DFT results

GeMgO$_6$Y$_2$ (space group R$\bar{3}$, no. 148) by PET-OMat-S (machine-learned potential) => G$_{VRH}$ 68.20 GPa, Hill Young's modulus E$_H$ 172.7 GPa, C$_{11}$ 263.2 GPa, C$_{12}$ 108.5 GPa, C$_{13}$ 41.29 GPa, C$_{33}$ 219.3 GPa
As$_2$Ca$_3$La$_3$PS$_3$ (space group Cm, no. 8) by PET-MAD-S 1.6 (machine-learned potential) => G$_{VRH}$ 37.16 GPa, Hill Young's modulus E$_H$ 91.01 GPa, maximum zone-centre vibrational frequency of the computational cell 244.7 cm⁻¹, excess enthalpy over a mechanical mixture of R3m CaLaAsS and R3m CaLaPS -0.429 meV/atom, Poisson's ratio (Voigt–Reuss–Hill average) 0.225, longitudinal sound velocity v$_l$ (polycrystalline) 4.964 km s⁻¹
BaBr$_6$CsSb (space group P312, no. 149) by DFT-PBEsol => G$_{VRH}$ 2.74 GPa, Hill Young's modulus E$_H$ 7.45 GPa, C$_{11}$ 17.88 GPa, C$_{12}$ 13.07 GPa, C$_{13}$ 6.96 GPa
Cd$_2$SnTe$_3$ (space group Ama2, no. 40) by DFT-PBEsol => G$_{VRH}$ 24.19 GPa, Hill Young's modulus E$_H$ 62.91 GPa, Poisson's ratio (Voigt–Reuss–Hill average) 0.300, longitudinal sound velocity v$_l$ (polycrystalline) 3.447 km s⁻¹, v$_t$ (polycrystal) 1.842 km s⁻¹, Debye temperature from elastic constants 201.3 K
La3Fe2RuCo6 (space group C2/m) by SevenNet-0 (machine-learned potential) => G$_{VRH}$ 26.83 GPa, Hill Young's modulus E$_H$ 73.01 GPa, maximum zone-centre vibrational frequency of the computational cell 253.8 cm⁻¹, excess enthalpy over a mechanical mixture of R$\bar{3}$m LaRuCo$_2$ and R$\bar{3}$m LaFeCo$_2$ -12.95 meV/atom, Poisson's ratio (Voigt–Reuss–Hill average) 0.361, longitudinal sound velocity v$_l$ (polycrystalline) 4.026 km s⁻¹
GePd$_2$SiTi$_2$ (space group R3m, no. 160) by PET-OMat-S (machine-learned potential) => G$_{VRH}$ 57.58 GPa, Hill Young's modulus E$_H$ 152.6 GPa, C$_{11}$ 234.1 GPa, C$_{12}$ 107.9 GPa, C$_{13}$ 95.24 GPa, C$_{33}$ 246.4 GPa
HfSnS2 (space group R-3m) by PET-OMat-S (machine-learned potential) => G$_{VRH}$ 39.28 GPa, Hill Young's modulus E$_H$ 95.35 GPa, C$_{11}$ 111.5 GPa, C$_{12}$ 30.19 GPa, C$_{13}$ 15.86 GPa, C$_{33}$ 155.0 GPa
AlGa$_3$Ru$_6$W$_2$ (space group I4mm, no. 107) by PET-MAD-S 1.6 (machine-learned potential) => G$_{VRH}$ 90.72 GPa, Hill Young's modulus E$_H$ 237.9 GPa, maximum zone-centre vibrational frequency of the computational cell 328.1 cm⁻¹, Poisson's ratio (Voigt–Reuss–Hill average) 0.311, longitudinal sound velocity v$_l$ (polycrystalline) 5.244 km s⁻¹, v$_t$ (polycrystal) 2.744 km s⁻¹
InO$_6$RuSr$_2$ (space group Fm$\bar{3}$m, no. 225) by DFT-PBEsol (remark: not the ground state) => G$_{VRH}$ 70.31 GPa, Hill Young's modulus E$_H$ 183.9 GPa, C$_{11}$ 302.6 GPa, C$_{12}$ 87.98 GPa, C$_{44}$ 52.64 GPa, maximum site-projected spin moment 1.640 μB
AlAuLiY (space group F$\bar{4}$3m, no. 216) by vdW-DF => G$_{VRH}$ 35.12 GPa, Hill Young's modulus E$_H$ 91.71 GPa, C$_{11}$ 111.0 GPa, C$_{12}$ 62.36 GPa, C$_{44}$ 44.92 GPa, Poisson's ratio (Voigt–Reuss–Hill average) 0.305
Ag2O3 (space group Fdd2) by DFT-PBEsol => G$_{VRH}$ 36.67 GPa, Hill Young's modulus E$_H$ 97.07 GPa, Poisson's ratio (Voigt–Reuss–Hill average) 0.324, longitudinal sound velocity v$_l$ (polycrystalline) 4.449 km s⁻¹, v$_t$ (polycrystal) 2.272 km s⁻¹
Br$_2$Cs$_2$F$_4$Te (space group I4/mmm, no. 139) by DFT-PBEsol => G$_{VRH}$ 3.18 GPa, Hill Young's modulus E$_H$ 8.78 GPa, C$_{11}$ 20.38 GPa, C$_{12}$ 7.23 GPa, C$_{13}$ 9.47 GPa, C$_{33}$ 18.44 GPa
NiPt$_3$Ti (space group Cm, no. 8) by EAM (force field) => G$_{VRH}$ 62.04 GPa, Hill Young's modulus E$_H$ 171.2 GPa, maximum zone-centre vibrational frequency of the computational cell 261.8 cm⁻¹, excess enthalpy over a mechanical mixture of I4/m TiNi$_4$ and I4/m TiPt$_4$ -82.17 meV/atom, Poisson's ratio (Voigt–Reuss–Hill average) 0.379, longitudinal sound velocity v$_l$ (polycrystalline) 4.480 km s⁻¹
Cd$_5$S$_2$Te$_3$ (space group I$\bar{4}$m2, no. 119) by PET-OMAD-S (machine-learned potential) => G$_{VRH}$ 14.59 GPa, Hill Young's modulus E$_H$ 39.65 GPa, C$_{11}$ 72.50 GPa, C$_{12}$ 28.14 GPa, C$_{13}$ 41.03 GPa, C$_{33}$ 55.62 GPa
LaPd$_2$TiZn (space group I$\bar{4}$m2, no. 119) by SevenNet-l3i5 (machine-learned potential) => G$_{VRH}$ 17.35 GPa, Hill Young's modulus E$_H$ 49.14 GPa, C$_{11}$ 110.7 GPa, C$_{12}$ 86.40 GPa, C$_{13}$ 86.81 GPa, C$_{33}$ 144.1 GPa
Mg$_4$OP$_2$ (space group I4/mmm, no. 139) by DFT-PBEsol => G$_{VRH}$ 57.13 GPa, Hill Young's modulus E$_H$ 140.9 GPa, C$_{11}$ 177.2 GPa, C$_{12}$ 28.41 GPa, C$_{13}$ 54.58 GPa